Simulation summary

Task: estimate the PBEsol ΔSCF on r²SCAN+rVV10 geometries result for a surface Ti atom (bonded to 6 Si, and to N of the adsorbate; 0.1 Å below the adsorbate-free surface's top heavy atom) beside adsorbed atomic N on clean C54-TiSi2(001) (adsorbate coverage of 0.64 per nm²) (remark: its lab check passed, but had no case like this; the thin slab distorts; the surface is metastable, as it has a lower form).
Answer: core-level Ti 2p3/2 binding-energy shift (relative to the substrate's own line) 0.50 eV

Q: What does HSE06 ΔSCF on r²SCAN+rVV10 geometries give for a surface Ti atom (bonded to 6 O; 1.5 Å below the adsorbate-free surface's top heavy atom) beside the adsorbed product of the step O-H* + TiCl4 → O-TiCl3* + HCl on anatase TiO2(001) hydroxylated to 4.7 terminal OH groups/nm² (adsorbate coverage of 0.78 per nm²) (remark: its lab check passed, but had no case like this; the real surface's full reconstruction is left out; the product may have lower forms; less sure, as electrons probably drifted into a level that the hole pulls down; less sure for a transition metal in a compound)?
A: The core-level Ti 2p3/2 binding-energy shift (relative to the substrate's own line) is -0.06 eV.

Task: estimate the RPBE ΔSCF on r²SCAN+rVV10 geometries result for a surface Ti atom (bonded to 5 N, and to F of the adsorbate; level with the adsorbate-free surface's top heavy atom; Ti-N 2.08 to 2.18 Å, Ti-adsorbate F 2.07 Å; one of 2 alike) beside intact adsorbed WF6 on pristine TiN(100) (adsorbate coverage of 0.86 per nm²) (remark: its lab check passed, but had no case like this).
Answer: core-level Ti 2p3/2 binding-energy shift (relative to the substrate's own line) 0.09 eV